Computed values

According to DFT-PBEsol, Sc$_2$In$_2$GaN$_5$ in Immm, No. 71 has a Hill-averaged shear modulus G$_H$ of 116.4 GPa, a polycrystalline Young's modulus (Hill) of 291.7 GPa, a Poisson's ratio from the Hill-averaged bulk and shear moduli of 0.253, a polycrystalline longitudinal sound velocity of 7.260 km s⁻¹ and a shear sound speed (polycrystalline) of 4.177 km s⁻¹. According to optPBE-vdW, CuAgGa4As2Te4 in C222 has a Hill-averaged shear modulus G$_H$ of 21.37 GPa, a polycrystalline Young's modulus (Hill) of 55.61 GPa, a highest Gamma-point phonon wavenumber of the calculated cell of 231.3 cm-1, a Poisson's ratio from the Hill-averaged bulk and shear moduli of 0.301, a polycrystalline longitudinal sound velocity of 3.714 km s⁻¹ and a shear sound speed (polycrystalline) of 1.982 km s⁻¹. According to PET-OMat-S (machine-learned potential), TiCrCo$_{10}$ in P1, No. 1 has a Hill-averaged shear modulus G$_H$ of 79.36 GPa, a polycrystalline Young's modulus (Hill) of 205.3 GPa, a highest Gamma-point phonon wavenumber of the calculated cell of 318.0 cm-1, a formation energy referenced to the Cm phases of CrCo$_5$ and TiCo$_5$ of -3.009 meV/atom, a Poisson's ratio from the Hill-averaged bulk and shear moduli of 0.294 and a polycrystalline longitudinal sound velocity of 5.626 km s⁻¹. According to PET-OMat-S (machine-learned potential), Sr$_3$Zn$_3$SiGe$_2$ in R32, No. 155 has a Hill-averaged shear modulus G$_H$ of 33.30 GPa, a polycrystalline Young's modulus (Hill) of 80.30 GPa, a highest Gamma-point phonon wavenumber of the calculated cell of 291.5 cm-1, a formation energy referenced to the P$\bar{6}$m2 phases of SrZnSi and SrZnGe of -0.853 meV/atom, a Poisson's ratio from the Hill-averaged bulk and shear moduli of 0.206 and a polycrystalline longitudinal sound velocity of 4.386 km s⁻¹. According to DFT-PBEsol, GaSi$_2$P in I$\bar{4}$2d, No. 122 has a Hill-averaged shear modulus G$_H$ of 55.47 GPa, a polycrystalline Young's modulus (Hill) of 136.2 GPa, an elastic modulus C$_{11}$ of 138.8 GPa, an elastic modulus C$_{12}$ of 57.50 GPa, an elastic modulus C$_{13}$ of 56.14 GPa and an elastic modulus C$_{33}$ of 134.5 GPa. At the PET-MAD-S 1.6 (machine-learned potential) level, Sc$_2$BiTe in R$\bar{3}$m, No. 166 shows a Hill-averaged shear modulus G$_H$ of 33.02 GPa, a polycrystalline Young's modulus (Hill) of 83.52 GPa, an elastic modulus C$_{11}$ of 102.0 GPa, an elastic modulus C$_{12}$ of 32.35 GPa, an elastic modulus C$_{13}$ of 44.08 GPa and an elastic modulus C$_{33}$ of 87.55 GPa. At the SevenNet-l3i5 (machine-learned potential) level, PtS in Fm$\bar{3}$m, No. 225 shows a Hill-averaged shear modulus G$_H$ of 13.61 GPa, a polycrystalline Young's modulus (Hill) of 39.45 GPa, an elastic modulus C$_{11}$ of 140.4 GPa, an elastic modulus C$_{12}$ of 126.9 GPa, an elastic modulus C$_{44}$ of 21.75 GPa and a Poisson's ratio from the Hill-averaged bulk and shear moduli of 0.450. According to EAM (force field), Fe2CoPt7Ni4 in P4mm has a Hill-averaged shear modulus G$_H$ of 58.07 GPa, a polycrystalline Young's modulus (Hill) of 159.9 GPa, an elastic modulus C$_{11}$ of 312.7 GPa, an elastic modulus C$_{12}$ of 153.5 GPa, an elastic modulus C$_{13}$ of 197.3 GPa and an elastic modulus C$_{33}$ of 235.5 GPa. According to PET-OMat-S (machine-learned potential), GaAlAsSb in Pmc2$_1$, No. 26 has a Hill-averaged shear modulus G$_H$ of 31.96 GPa, a polycrystalline Young's modulus (Hill) of 79.94 GPa, a Poisson's ratio from the Hill-averaged bulk and shear moduli of 0.251, an empirically predicted hardness H$_V$ of 4.825 GPa, a polycrystalline longitudinal sound velocity of 4.599 km s⁻¹ and a shear sound speed (polycrystalline) of 2.653 km s⁻¹. At the PET-OMat-S (machine-learned potential) level, Zr$_2$AlN in C2/m, No. 12 shows a Hill-averaged shear modulus G$_H$ of 64.00 GPa, a polycrystalline Young's modulus (Hill) of 163.4 GPa, a Poisson's ratio from the Hill-averaged bulk and shear moduli of 0.276, a polycrystalline longitudinal sound velocity of 6.092 km s⁻¹, a shear sound speed (polycrystalline) of 3.386 km s⁻¹ and a Debye temperature derived from elastic moduli of 440.0 K. According to PET-MAD-S 1.6 (machine-learned potential), ScInGaAl$_2$N$_5$ in C222$_1$, No. 20 has a Hill-averaged shear modulus G$_H$ of 84.03 GPa, a polycrystalline Young's modulus (Hill) of 217.4 GPa, a highest Gamma-point phonon wavenumber of the calculated cell of 776.1 cm-1, a formation energy referenced to the I$\bar{4}$m2 phases of In$_2$GaAl$_2$N$_5$ and Sc$_2$GaAl$_2$N$_5$ of 1.801 meV/atom, a Poisson's ratio from the Hill-averaged bulk and shear moduli of 0.294 and a polycrystalline longitudinal sound velocity of 7.773 km s⁻¹. At the PET-OMat-S (machine-learned potential) level, HfTi$_3$C$_4$ in Cmce, No. 64 shows a Hill-averaged shear modulus G$_H$ of 138.5 GPa, a polycrystalline Young's modulus (Hill) of 343.0 GPa, a highest Gamma-point phonon wavenumber of the calculated cell of 684.2 cm-1, a formation energy referenced to the P63/mmc phases of TiC and HfC of 30.89 meV/atom, a Poisson's ratio from the Hill-averaged bulk and shear moduli of 0.239 and a polycrystalline longitudinal sound velocity of 7.749 km s⁻¹.